| Formula | Space group | Functional | Calculated band gap [eV] |
|---|---|---|---|
| BSe (boron monoselenide) | R-3m, rhombohedral | r2SCAN+rVV10 | 2.04 |